DFT results

| crystal | space group | case | theory | remark | result | experimental value |
|---|---|---|---|---|---|---|
| CdMgMoWO8 | P2, monoclinic | - | r2SCAN | doubtful | m_h* (harmonic average over directions) 2.474 m₀ | - |
| Ga2SeS | - | sheet | PBE | - | a 6.458 angstrom; out-of-plane distance between the outermost atoms 4.921 angstrom | - |
| ScAu3 (0001) | P6_3/mmc, hexagonal | 4.8 Å thick layer | LDA | doubtful: it includes the strain energy of another functional's geometry | surface energy per unit area 1.4 J/m^2 | - |
| NiAs-type PtSb (10-10) | - | 3.7 Å thick layer | PBE | - | DOS within ~0.2 eV of E_F 0.935 states/eV per atom | - |
| NiCuAl2 | P4/mmm, tetragonal | - | WC | doubtful: it includes the strain energy of another functional's geometry | ΔH_f -0.5 eV/atom | - |
| PdNiGe (0 1 0) | Amm2, orthorhombic | 22.2 Å thick layer | PBE | - | average nearest-neighbor distance 2.411 angstrom; separation of the film's two opposite outermost atomic planes 20.86 angstrom; separation of the closest pair of atoms 2.323 angstrom | - |
| Si2GeN4 | P2_1/m, monoclinic | substitutional S impurity at the N site (site 2 of 4), x_S = 6.25% | r2SCAN | - | computed largest gap near E_F 3.167 eV; computed highest occupied to lowest unoccupied eigenvalue gap 0.000 eV | - |
| Pb3S2Se | P-3m1, trigonal | - | MACE-MPA-0 (machine-learned potential) | without LO-TO splitting | top zone-centre optical mode 258 cm^-1 | - |
| GeSiO4 (0 0 1) | P2_1/c, monoclinic | 7.0 Å thick layer | PBE+D3(BJ) | - | ionization potential (IP) 7.2 eV | - |
| rocksalt titanium carbide (1 1 0) | - | 6.1 Å thick layer | MACE-MPA-0 (machine-learned potential) | - | surface energy per unit area 3.4 J/m^2 | TiC (Fm-3m): mean surface energy = 1.19 J/m² (polycrystal) |
| thallium(I) oxide (Tl2O) | R-3m, rhombohedral | two-dimensional structure, 1 ML | HSE03 | - | ionization potential (IP) 5.1 eV | - |
| tetragonal gamma-lithium aluminate (0 0 1) | - | 6.3 Å thick layer | PBE | - | ionization potential (IP) 6.3 eV | - |
| InGaSe2 | R3m, rhombohedral | - | HSE06 | doubtful: the step to a band edge, which was taken from another method's bands, may not hold here | computed largest gap near E_F 0.978 eV; computed highest occupied to lowest unoccupied eigenvalue gap 0.978 eV | - |
| Nb2CN (11-20) | R-3m, rhombohedral | 4.7 Å thick layer | PBE | - | DOS within ~0.2 eV of E_F 0.602 states/eV per atom | - |
| Ru2Pt2NiAl5 (1 1 0) | P4mm, tetragonal | 6.5 Å thick layer | PBE | - | DOS within ~0.2 eV of E_F 0.492 states/eV per atom | - |
| SiGe | Imm2 | (010) surface, 5.9 Å film, hydrogen-capped | PBEsol | - | centre-to-centre vertical distance between the film's highest and lowest atoms other than hydrogen 3.916 angstrom; shortest distance between non-H atoms 2.360 angstrom | - |
| InGaSSe | R3m, rhombohedral | two-dimensional structure, 3 ML | PBE | doubtful | ionization potential (IP) 6.2 eV | - |
| orthorhombic perovskite calcium ruthenium trioxide (1 0 0) | - | 8.3 Å thick layer | r2SCAN | - | DOS within ~0.2 eV of E_F 0.201 states/eV per atom; spin polarisation of the electronic states near the Fermi level -99.41 %; largest on-site spin moment 1.052 μ_B | - |
| IrPt3 | P4/mmm | (110) surface, 7.9 Å film | LDA | doubtful: it includes the strain energy of another functional's geometry | surface energy per unit area 2.6 J/m^2 | - |
| CuZnAl4 | I422, tetragonal | - | AM05 | - | elastic stiffness constant C33 201.5 GPa; elastic stiffness constant C44 46.70 GPa | - |
| Sn2CGe | R3m, rhombohedral | - | MACE-MPA-0 (machine-learned potential) | - | ΔH_f 0.6 eV/atom | - |
| In2SeS | Cm | sheet, 2 layers | vdW-DF-cx | doubtful | ionization potential (IP) 5.8 eV | - |
| BaZrTe6 | Amm2 | sheet, 1 layer | vdW-DF-cx | doubtful | workfunction 4.5 eV | - |
| GaAlBi2 | P3m1 | (11-20) surface, 8.9 Å film | RPBE | - | ionization potential (IP) 4.3 eV | - |